We ran r2SCAN on monoclinic InSnRbBr4Cl2 [C2] (remark: doubtful: the cell and its end members may not have kept one structure) and found that its energy of mixing ΔE_mix (reference states: RbSnInCl6 and RbSnInBr6, both in space group P312) is -0.534 meV atom⁻¹.